- MgCoO₂ [R3̄m]: LDA density of states within about 0.2 eV of the Fermi level 0.674 states/eV per atom, mean Fermi velocity 1.293 10⁵ m/s, spin polarisation near the Fermi level -99.99 %, largest spin moment on one atom 2.538 μB
- YReOs₂Si₂ [Cmmm]: optB86b-vdW density of states within about 0.2 eV of the Fermi level 0.713 states/eV per atom
- Ti2RhCu [P4/mmm]: PBEsol density of states within about 0.2 eV of the Fermi level 1.170 states/eV per atom, mean Fermi velocity 2.068 10⁵ m/s
- K₆CTe [P6̄m2]: PBE+D3 (remark: doubtful) density of states within about 0.2 eV of the Fermi level 0.423 states/eV per atom